Relaxed structures from a DFT study of Mn on Al's site at the Al core of the 30° Shockley partial in AlAs (F-43m)

They can include metastable forms and reference structures, such as a clean host or a free molecule. Learned potentials proposed many of the starting structures, and made any amorphous part.

The defect in the perfect supercell (Al287As288Mn, charge -1, net moment 5 μB), relaxed in r2SCAN:
576
Lattice="20.8685 -19.675 0 20.8685 19.675 0 0 0 16.0646" pbc="T T T"
As 20.867 -17.217 0
Al 23.185 -16.397 0
As 16.231 -13.935 0
As 23.185 -13.938 0
Al 18.549 -13.116 0
Al 25.504 -13.117 0
As 11.593 -10.656 0
As 18.549 -10.657 0
As 25.503 -10.659 0.001
Al 13.912 -9.837 0
Al 20.868 -9.838 0
As 13.912 -7.377 -0.001
As 20.866 -7.379 0
As 27.807 -7.379 0.011
Al 9.274 -6.557 -0.001
Al 16.231 -6.558 -0.001
Al 23.187 -6.56 0
As 9.275 -4.098 0
As 16.232 -4.099 -0.001
As 23.189 -4.1 0
As 30.152 -4.106 -0.001
Al 4.635 -3.279 -0.001
Al 11.593 -3.278 -0.001
Al 18.552 -3.28 -0.001
Al 25.512 -3.284 -0.001
As 4.637 -0.82 -0.001
As 11.594 -0.819 -0.001
As 18.552 -0.821 -0.001
As 25.509 -0.822 0
As 32.455 -0.802 0.011
As 39.418 -0.822 -0.001
Al 6.955 0.001 0
Al 13.913 0.002 -0.001
Al 20.871 -0.001 -0.001
Al 27.83 -0.004 -0.001
As 6.956 2.459 0
As 13.913 2.46 -0.001
As 20.87 2.458 -0.001
As 27.826 2.458 0
As 34.781 2.463 0.001
Al 9.276 3.282 0
Al 16.232 3.281 -0.001
Al 23.189 3.278 -0.001
Al 30.144 3.28 0
Al 37.099 3.28 0
As 9.277 5.738 -0.001
As 23.188 5.738 -0.001
As 30.143 5.741 0
Al 11.595 6.572 -0.001
Al 18.548 6.562 -0.001
Al 25.506 6.558 -0.001
Al 32.462 6.559 0
As 18.548 9.019 -0.002
As 25.506 9.017 -0.001
Al 20.864 9.838 0
Al 27.824 9.838 -0.001
Al 13.923 9.856 0.015
As 13.936 12.279 0.036
As 20.869 12.297 -0.001
As 27.825 12.298 -0.001
Al 16.217 13.1 0.014
Al 23.184 13.116 -0.001
As 23.186 15.576 -0.001
Al 18.537 16.389 -0.001
Al 20.864 19.672 0
Al 19.706 -16.398 2.007
As 19.707 -13.938 2.008
As 26.666 -13.936 2.007
Al 15.071 -13.117 2.008
Al 22.026 -13.118 2.008
As 15.071 -10.656 2.008
As 22.025 -10.659 2.008
As 28.987 -10.655 2.006
Al 10.434 -9.837 2.007
Al 17.39 -9.838 2.008
Al 24.346 -9.839 2.008
As 10.434 -7.377 2.007
As 17.389 -7.378 2.008
As 24.337 -7.38 2.012
As 31.307 -7.374 2.001
Al 12.753 -6.557 2.007
Al 19.709 -6.559 2.008
Al 26.657 -6.561 2.012
Al 33.644 -6.574 1.999
As 5.797 -4.098 2.007
As 12.753 -4.098 2.007
As 19.71 -4.1 2.007
As 26.667 -4.1 2.009
As 33.618 -4.105 2
Al 8.115 -3.278 2.008
Al 15.072 -3.278 2.007
Al 22.031 -3.281 2.007
Al 28.993 -3.287 2
Al 35.934 -3.289 2
As 1.159 -0.82 2.008
As 8.116 -0.82 2.008
As 15.072 -0.82 2.007
As 22.03 -0.821 2.007
As 28.984 -0.822 2.009
As 35.938 -0.824 2.006
Al 3.476 0 2.008
Al 10.434 0.002 2.008
Al 17.392 0 2.007
Al 24.35 -0.003 2.007
Al 31.301 0.008 2.012
Al 38.254 -0.005 2.006
As 3.478 2.459 2.008
As 10.435 2.459 2.008
As 17.392 2.457 2.006
As 24.348 2.458 2.007
As 31.3 2.468 2.012
As 38.257 2.457 2.008
Al 5.797 3.281 2.007
Al 12.754 3.283 2.007
Al 19.71 3.279 2.007
Al 26.667 3.277 2.007
Al 33.621 3.279 2.008
As 12.754 5.738 2.006
As 19.71 5.737 2.006
As 26.666 5.738 2.007
As 33.62 5.741 2.009
Al 8.118 6.563 2.006
Al 15.077 6.552 2.013
Al 22.028 6.558 2.007
Al 28.983 6.559 2.008
As 15.079 9 2.015
As 22.029 9.017 2.007
As 28.984 9.019 2.007
Al 10.441 9.845 2
Al 17.389 9.838 2.01
Al 24.346 9.837 2.007
As 17.409 12.296 2.015
As 24.348 12.297 2.007
Al 19.716 13.114 2.014
Al 26.665 13.117 2.007
As 19.709 15.575 2.007
Al 22.024 16.394 2.007
As 20.867 -17.217 4.016
Al 23.186 -16.396 4.016
As 16.23 -13.938 4.016
As 23.187 -13.937 4.016
Al 18.548 -13.118 4.016
Al 25.507 -13.115 4.015
As 11.593 -10.656 4.016
As 18.548 -10.658 4.016
As 25.507 -10.657 4.016
Al 13.911 -9.837 4.016
Al 20.867 -9.839 4.016
Al 27.829 -9.836 4.014
As 13.911 -7.378 4.016
As 20.864 -7.379 4.017
As 27.825 -7.377 4.016
Al 9.275 -6.557 4.015
Al 16.23 -6.558 4.015
Al 23.184 -6.559 4.019
Al 30.152 -6.563 4.008
As 9.275 -4.098 4.016
As 16.231 -4.099 4.016
As 23.188 -4.099 4.016
As 30.145 -4.101 4.015
As 37.097 -4.102 4.014
Al 4.636 -3.278 4.016
Al 11.594 -3.278 4.016
Al 18.551 -3.281 4.015
Al 25.51 -3.281 4.016
Al 32.468 -3.287 4.008
As 4.638 -0.819 4.016
As 11.594 -0.819 4.016
As 18.551 -0.822 4.014
As 25.506 -0.821 4.017
As 32.46 -0.822 4.016
As 39.416 -0.822 4.015
Al 6.956 0.002 4.016
Al 13.913 0.001 4.016
Al 20.871 -0.001 4.015
Al 27.827 -0.004 4.016
Al 34.779 -0.006 4.014
As 6.957 2.46 4.016
As 13.913 2.459 4.016
As 20.87 2.458 4.015
As 27.825 2.458 4.017
As 34.779 2.457 4.016
Al 9.276 3.283 4.016
Al 16.234 3.274 4.017
Al 23.189 3.278 4.015
Al 30.142 3.282 4.019
Al 37.097 3.276 4.016
As 9.277 5.74 4.016
As 16.236 5.729 4.019
As 23.189 5.737 4.015
As 30.141 5.742 4.018
Al 11.597 6.564 4.014
Al 18.552 6.557 4.016
Al 25.506 6.558 4.015
Al 32.461 6.559 4.016
As 11.596 9.02 4.014
As 18.554 9.014 4.016
As 25.507 9.017 4.015
Al 13.918 9.838 4.015
Al 20.87 9.836 4.017
Al 27.824 9.839 4.015
As 13.913 12.296 4.026
As 20.879 12.295 4.02
As 27.826 12.298 4.015
Al 16.232 13.11 4.014
Al 23.192 13.116 4.018
As 23.188 15.576 4.016
Al 18.545 16.39 4.014
Al 20.865 19.672 4.015
Al 19.707 -16.398 6.024
As 19.708 -13.938 6.024
As 26.666 -13.935 6.024
Al 15.07 -13.118 6.024
Al 22.027 -13.117 6.024
As 15.07 -10.658 6.024
As 22.028 -10.658 6.024
As 28.987 -10.655 6.024
Al 10.433 -9.836 6.024
Al 17.389 -9.838 6.024
Al 24.348 -9.837 6.024
As 10.434 -7.377 6.024
As 17.387 -7.379 6.024
As 24.347 -7.378 6.024
As 31.302 -7.377 6.025
Al 12.752 -6.557 6.024
Al 19.706 -6.559 6.024
Al 26.67 -6.56 6.024
Al 33.626 -6.563 6.025
As 5.798 -4.098 6.024
As 12.753 -4.099 6.024
As 19.709 -4.1 6.024
As 26.667 -4.1 6.024
As 33.619 -4.1 6.025
Al 8.116 -3.277 6.024
Al 15.072 -3.279 6.024
Al 22.029 -3.28 6.024
Al 28.991 -3.285 6.025
Al 35.939 -3.287 6.024
As 1.158 -0.821 6.024
As 8.116 -0.819 6.024
As 15.072 -0.821 6.024
As 22.028 -0.82 6.024
As 28.984 -0.823 6.024
As 35.938 -0.824 6.024
Al 3.476 0 6.024
Al 10.435 0.003 6.024
Al 17.393 -0.004 6.024
Al 24.348 -0.001 6.024
Al 31.305 -0.005 6.024
Al 38.255 -0.005 6.024
As 3.478 2.46 6.024
As 10.435 2.461 6.024
As 17.395 2.452 6.024
As 24.347 2.459 6.024
As 31.301 2.458 6.024
As 38.257 2.457 6.024
Al 5.797 3.281 6.024
Al 12.755 3.282 6.024
Al 19.712 3.277 6.024
Al 26.666 3.278 6.024
Al 33.62 3.276 6.024
As 12.755 5.739 6.024
As 19.713 5.735 6.023
As 26.665 5.738 6.024
As 33.62 5.738 6.024
Al 8.119 6.562 6.024
Al 15.075 6.557 6.024
Al 22.03 6.557 6.024
Al 28.982 6.562 6.024
As 15.075 9.014 6.024
As 22.032 9.015 6.024
As 28.983 9.021 6.024
Al 10.441 9.84 6.025
Al 17.392 9.836 6.024
Al 24.348 9.837 6.024
As 17.395 12.295 6.024
As 24.354 12.296 6.024
Al 19.711 13.114 6.024
Al 26.669 13.118 6.024
As 19.709 15.574 6.024
Al 22.025 16.394 6.024
As 20.867 -17.217 8.032
Al 23.186 -16.396 8.032
As 16.229 -13.938 8.032
As 23.187 -13.937 8.032
Al 18.548 -13.118 8.031
Al 25.507 -13.115 8.032
As 11.593 -10.656 8.032
As 18.548 -10.658 8.031
As 25.507 -10.657 8.032
Al 13.911 -9.837 8.032
Al 20.867 -9.839 8.031
Al 27.829 -9.836 8.034
As 13.911 -7.377 8.032
As 20.864 -7.379 8.03
As 27.826 -7.377 8.033
Al 9.275 -6.557 8.032
Al 16.23 -6.558 8.032
Al 23.184 -6.559 8.029
Al 30.152 -6.564 8.042
As 9.275 -4.098 8.032
As 16.231 -4.099 8.032
As 23.188 -4.099 8.031
As 30.146 -4.102 8.035
As 37.097 -4.102 8.035
Al 4.636 -3.278 8.032
Al 11.594 -3.278 8.032
Al 18.551 -3.281 8.032
Al 25.51 -3.281 8.033
Al 32.469 -3.288 8.043
As 4.638 -0.819 8.031
As 11.594 -0.819 8.032
As 18.551 -0.822 8.033
As 25.506 -0.821 8.032
As 32.461 -0.823 8.033
As 39.416 -0.822 8.033
Al 6.956 0.002 8.032
Al 13.913 0.001 8.032
Al 20.87 -0.001 8.033
Al 27.827 -0.004 8.033
Al 34.779 -0.006 8.035
As 6.957 2.46 8.032
As 13.913 2.459 8.032
As 20.87 2.457 8.033
As 27.824 2.458 8.032
As 34.779 2.457 8.032
Al 9.276 3.283 8.032
Al 16.235 3.274 8.03
Al 23.189 3.278 8.033
Al 30.142 3.282 8.03
Al 37.097 3.276 8.032
As 9.277 5.74 8.033
As 16.237 5.729 8.027
As 23.189 5.737 8.033
As 30.142 5.742 8.031
Al 11.598 6.564 8.033
Al 18.552 6.557 8.03
Al 25.506 6.558 8.033
Al 32.461 6.559 8.031
As 11.596 9.02 8.035
As 18.554 9.014 8.031
As 25.507 9.017 8.033
Al 13.919 9.838 8.034
Al 20.87 9.836 8.031
Al 27.824 9.839 8.033
As 13.913 12.296 8.023
As 20.879 12.295 8.028
As 27.826 12.298 8.033
Al 16.231 13.11 8.033
Al 23.192 13.116 8.03
As 23.188 15.576 8.032
Al 18.545 16.39 8.033
Al 20.865 19.672 8.032
Al 19.706 -16.398 10.04
As 19.707 -13.938 10.039
As 26.666 -13.936 10.04
Al 15.071 -13.117 10.04
Al 22.026 -13.118 10.04
As 15.071 -10.656 10.04
As 22.025 -10.659 10.039
As 28.987 -10.655 10.042
Al 10.434 -9.837 10.04
Al 17.39 -9.838 10.04
Al 24.346 -9.838 10.04
As 10.434 -7.377 10.04
As 17.389 -7.378 10.04
As 24.337 -7.38 10.036
As 31.308 -7.375 10.049
Al 12.753 -6.557 10.04
Al 19.709 -6.559 10.04
Al 26.657 -6.561 10.037
As 5.797 -4.098 10.04
As 12.753 -4.098 10.04
As 19.71 -4.1 10.04
As 26.667 -4.1 10.04
As 33.618 -4.107 10.05
Al 8.115 -3.278 10.04
Al 15.072 -3.278 10.04
Al 22.031 -3.281 10.04
Al 28.994 -3.287 10.049
Al 35.934 -3.29 10.049
As 1.159 -0.82 10.04
As 8.116 -0.82 10.04
As 15.072 -0.82 10.04
As 22.03 -0.821 10.04
As 28.985 -0.823 10.04
As 35.938 -0.824 10.043
Al 3.476 0 10.04
Al 10.434 0.002 10.04
Al 17.392 -0.001 10.041
Al 24.35 -0.003 10.041
Al 31.302 0.008 10.037
Al 38.254 -0.005 10.042
As 3.478 2.459 10.04
As 10.435 2.459 10.04
As 17.392 2.457 10.041
As 24.348 2.458 10.041
As 31.3 2.468 10.036
As 38.257 2.457 10.04
Al 5.797 3.281 10.04
Al 12.754 3.282 10.04
Al 19.71 3.279 10.04
Al 26.667 3.277 10.041
Al 33.621 3.279 10.04
As 12.754 5.738 10.041
As 19.71 5.737 10.041
As 26.666 5.738 10.04
As 33.62 5.74 10.039
Al 8.118 6.563 10.042
Al 15.077 6.551 10.034
Al 22.027 6.558 10.041
Al 28.983 6.559 10.04
As 15.079 8.999 10.032
As 22.029 9.017 10.041
As 28.984 9.019 10.04
Al 10.442 9.844 10.05
Al 17.389 9.838 10.037
Al 24.346 9.837 10.04
As 17.41 12.296 10.031
As 24.348 12.297 10.041
Al 19.717 13.114 10.034
Al 26.665 13.117 10.04
As 19.709 15.575 10.041
Al 22.024 16.395 10.04
Al 33.645 -6.577 10.052
As 20.867 -17.217 12.048
Al 23.185 -16.397 12.047
As 16.23 -13.935 12.048
As 23.185 -13.938 12.047
Al 18.549 -13.116 12.047
Al 25.504 -13.117 12.048
As 11.593 -10.656 12.048
As 18.549 -10.657 12.048
As 25.503 -10.659 12.047
Al 13.912 -9.837 12.048
Al 20.868 -9.838 12.048
As 13.912 -7.377 12.048
As 20.866 -7.379 12.048
As 27.808 -7.379 12.039
Al 9.274 -6.557 12.048
Al 16.231 -6.558 12.048
Al 23.187 -6.56 12.048
As 9.275 -4.098 12.048
As 16.232 -4.099 12.048
As 23.189 -4.1 12.048
Al 4.635 -3.279 12.048
Al 11.593 -3.278 12.048
Al 18.552 -3.28 12.048
Al 25.512 -3.284 12.05
As 4.637 -0.82 12.048
As 11.594 -0.819 12.048
As 18.551 -0.821 12.048
As 25.509 -0.822 12.049
As 32.456 -0.804 12.038
As 39.418 -0.822 12.049
Al 6.955 0.001 12.048
Al 13.913 0.002 12.048
Al 20.871 -0.001 12.048
Al 27.83 -0.004 12.05
As 6.956 2.459 12.048
As 13.913 2.46 12.048
As 20.87 2.458 12.048
As 27.826 2.458 12.048
As 34.781 2.463 12.047
Al 9.276 3.282 12.048
Al 16.232 3.281 12.049
Al 23.189 3.278 12.048
Al 30.144 3.28 12.048
Al 37.098 3.279 12.048
As 9.276 5.738 12.049
As 16.231 5.737 12.049
As 23.188 5.738 12.049
As 30.143 5.741 12.048
Al 11.595 6.572 12.049
Al 18.548 6.561 12.048
Al 25.506 6.558 12.048
Al 32.462 6.559 12.048
As 18.548 9.018 12.049
As 25.506 9.018 12.048
Al 20.864 9.838 12.048
Al 27.824 9.838 12.048
Al 13.924 9.853 12.033
As 13.939 12.276 12.012
As 20.869 12.297 12.049
As 27.825 12.298 12.048
Al 16.219 13.099 12.031
Al 23.185 13.116 12.049
As 23.186 15.576 12.048
Al 18.537 16.389 12.049
Al 20.864 19.672 12.047
Al 27.824 -9.837 12.051
Al 30.137 -6.575 12.069
As 30.152 -4.106 12.05
As 37.095 -4.106 12.055
Al 32.475 -3.267 12.069
Al 34.778 0 12.052
As 11.598 9.023 12.056
Al 19.711 -16.392 14.056
As 19.71 -13.933 14.056
As 26.658 -13.945 14.056
Al 15.071 -13.116 14.056
Al 22.028 -13.116 14.056
As 15.071 -10.656 14.056
As 22.027 -10.657 14.056
As 28.972 -10.676 14.057
Al 10.434 -9.837 14.056
Al 17.39 -9.837 14.056
Al 24.347 -9.838 14.056
Al 31.284 -9.822 14.058
As 10.434 -7.377 14.056
As 17.389 -7.378 14.056
As 24.343 -7.379 14.056
As 31.252 -7.398 14.058
Al 12.753 -6.557 14.056
Al 19.709 -6.559 14.056
Al 26.667 -6.564 14.057
Mn 33.618 -6.556 14.056
As 5.797 -4.098 14.056
As 12.753 -4.098 14.056
As 19.71 -4.1 14.056
As 26.67 -4.102 14.057
As 33.623 -4.044 14.057
Al 8.114 -3.278 14.056
Al 15.072 -3.278 14.056
Al 22.031 -3.281 14.056
Al 28.997 -3.289 14.057
Al 35.919 -3.267 14.057
As 1.157 -0.822 14.056
As 8.116 -0.819 14.056
As 15.072 -0.82 14.056
As 22.03 -0.821 14.056
As 28.988 -0.824 14.057
As 35.952 -0.803 14.057
Al 3.474 -0.003 14.056
Al 10.434 0.003 14.056
Al 17.392 0 14.056
Al 24.351 -0.003 14.056
Al 31.307 0.001 14.056
Al 38.262 0.008 14.056
As 3.475 2.455 14.056
As 10.435 2.46 14.056
As 17.392 2.457 14.056
As 24.348 2.458 14.056
As 31.302 2.463 14.056
As 38.263 2.468 14.056
Al 5.793 3.275 14.056
Al 12.754 3.286 14.056
Al 19.71 3.28 14.056
Al 26.668 3.277 14.056
Al 33.621 3.279 14.056
As 12.754 5.741 14.056
As 19.709 5.738 14.056
As 26.666 5.738 14.056
As 33.621 5.74 14.056
Al 8.108 6.551 14.057
Al 15.071 6.57 14.056
Al 22.027 6.559 14.056
Al 28.984 6.559 14.056
As 15.066 9.022 14.057
As 22.027 9.018 14.056
As 28.984 9.019 14.056
Al 17.381 9.844 14.056
Al 24.344 9.837 14.056
As 17.383 12.3 14.056
As 24.348 12.297 14.056
Al 19.696 13.112 14.056
Al 26.664 13.117 14.056
As 19.706 15.574 14.056
Al 22.021 16.392 14.056
Al 30.136 -6.575 16.046
Al 32.474 -3.266 16.044
Al 27.824 -9.837 16.062
As 37.094 -4.106 16.059
Al 34.778 0 16.062
As 16.231 5.737 16.063
As 11.598 9.024 16.059
